Simulation summary

## elemental silicon, O interstitial complexed with the C interstitial (Oᵢ–Cᵢ), in its lowest form at each charge
DFT (r2SCAN) results
lowest diagonal component of the elastic dipole tensor in its principal axes, for charge state +1 and a Fermi level at the valence band edge (positive if it swells the crystal): -0.3 eV
middle of the three eigenvalues of the elastic dipole P, charge state q = +1, Fermi level pinned at the VBM, P > 0 for expansion: 7.5 eV
maximum eigenvalue of the elastic dipole tensor P_ij for q = +1 and E_F = E_VBM (positive = expansive): 22.8 eV

## baddeleyite-type hafnium dioxide, N interstitial complexed with a F-on-O substitution (Nᵢ–F_O), in its lowest form at each charge
DD-r2SCAN results
remark: the pair may not be bound; the supercell may bias an open shell's anisotropy; not checked against measurements
lowest diagonal component of the elastic dipole tensor in its principal axes, for charge state +3 and a Fermi level at the valence band edge (positive if it swells the crystal): 0.9 eV
middle of the three eigenvalues of the elastic dipole P, charge state q = +3, Fermi level pinned at the VBM, P > 0 for expansion: 10.7 eV
maximum eigenvalue of the elastic dipole tensor P_ij for q = +3 and E_F = E_VBM (positive = expansive): 15.1 eV

## magnesia, H interstitial complexed with a Li-on-Mg substitution (Hᵢ–Li_Mg), in its lowest form at each charge
hybrid DFT (HSE06) results
remark: not checked against measurements
algebraically smallest eigenvalue of P_ij, the elastic dipole tensor, in the 0 charge state (positive if the crystal expands): -0.9 eV
second-largest principal component of the elastic dipole tensor for charge state 0 (positive if the defect expands the lattice): 1.6 eV
maximum eigenvalue of the elastic dipole tensor P_ij for q = 0 (positive = expansive): 5.7 eV

## 4H-SiC in P63mc, Cd on Si's site, in its lowest form at each charge
hybrid DFT (HSE06) results
remark: not checked against measurements
lowest diagonal component of the elastic dipole tensor in its principal axes, for charge state -1 and a Fermi level at the valence band edge (positive if it swells the crystal): 9.7 eV
middle of the three eigenvalues of the elastic dipole P, charge state q = -1, Fermi level pinned at the VBM, P > 0 for expansion: 16.2 eV
maximum eigenvalue of the elastic dipole tensor P_ij for q = -1 and E_F = E_VBM (positive = expansive): 20.9 eV

## wurtzite AlN in P63mc, O on N's site next to a vacancy of Al, in its lowest form at each charge
DD-r2SCAN results
remark: not checked against measurements
lowest diagonal component of the elastic dipole tensor in its principal axes, for charge state -2 and a Fermi level at the valence band edge (positive if it swells the crystal): -10.4 eV
middle of the three eigenvalues of the elastic dipole P, charge state q = -2, Fermi level pinned at the VBM, P > 0 for expansion: 13.1 eV
maximum eigenvalue of the elastic dipole tensor P_ij for q = -2 and E_F = E_VBM (positive = expansive): 14.9 eV

## hexagonal lanthanum(III) oxide in P-3m1, H interstitial complexed with a Ge-on-La substitution (Hᵢ–Ge_La), in its lowest form at each charge
hybrid DFT (HSE06) results
remark: not checked against measurements
lowest diagonal component of the elastic dipole tensor in its principal axes, for charge state +2 and a Fermi level at the valence band edge (positive if it swells the crystal): -5.5 eV
middle of the three eigenvalues of the elastic dipole P, charge state q = +2, Fermi level pinned at the VBM, P > 0 for expansion: -3.0 eV
maximum eigenvalue of the elastic dipole tensor P_ij for q = +2 and E_F = E_VBM (positive = expansive): 8.8 eV

## wurtzite GaN in P63mc, interstitial Zr, in the lowest form on its migration path
hybrid DFT (HSE06) results
remark: a rival form or path lies close; not checked against measurements
lowest diagonal component of the elastic dipole tensor in its principal axes, for charge state +2 and a Fermi level at the valence band edge (positive if it swells the crystal): 26.9 eV
middle of the three eigenvalues of the elastic dipole P, charge state q = +2, Fermi level pinned at the VBM, P > 0 for expansion: 32.5 eV
maximum eigenvalue of the elastic dipole tensor P_ij for q = +2 and E_F = E_VBM (positive = expansive): 33.3 eV

## α-aluminium oxide in R-3c, Ga-on-Al substitution (GaAl), in its lowest form at each charge
DFT (r2SCAN) results
remark: not checked against measurements
algebraically smallest eigenvalue of P_ij, the elastic dipole tensor, in the 0 charge state (positive if the crystal expands): 4.0 eV
second-largest principal component of the elastic dipole tensor for charge state 0 (positive if the defect expands the lattice): 4.9 eV
maximum eigenvalue of the elastic dipole tensor P_ij for q = 0 (positive = expansive): 4.9 eV